Simulation summary

compound, symmetry, theory, tuned share of exact exchange at short range [%], spread of the Wannier function that it's tuned on [Å²]
La2ZnO4, Pnma, an optimally tuned hybrid (PBE-based), 23.9, 1.59
Mg2ZnAs2, P3m1, an optimally tuned hybrid (PBE-based), 27.4, 3.50